CsMnS2 (space group C2/c)
functional: r2SCAN+rVV10
occupation n_5p per Cs atom: 6.0
centroid of the occupied Cs 5p PDOS (E_VBM = 0): -8.17 eV
occupation n_3d per Mn atom: 5.4
centroid of the occupied Mn 3d PDOS (E_VBM = 0): -2.61 eV
occupation n_3p per S atom: 4.9
centroid of the occupied S 3p PDOS (E_VBM = 0): -2.53 eV

RbSrTaSe4 (space group P2_1/m)
functional: r2SCAN+rVV10
heat of formation: -1.5 eV atom⁻¹

C13H9N3O4Se (space group P-1)
functional: r2SCAN+rVV10 shifted to the HSE06 gap
absorption threshold for vertical transitions at α = 1 μm⁻¹: 3.16 eV
calculated blueshift of the absorption onset from the bandgap: 0.08 eV
absorption threshold for vertical transitions at α = 10 μm⁻¹: 3.39 eV
direct absorption coefficient at 589 nm: 0.00 per μm
photovoltaic efficiency limit of a 0.5 μm film from direct optical transitions: 3.0 %

RbCmSe4 (space group P4/nbm)
functional: r2SCAN+rVV10 shifted to the HSE06 gap
calculated blueshift of the absorption onset from the bandgap: 0.99 eV
absorption threshold for vertical transitions at α = 10 μm⁻¹: 2.73 eV
direct absorption coefficient at 589 nm: 0.00 per μm
photovoltaic efficiency limit of a 0.5 μm film from direct optical transitions: 8.0 %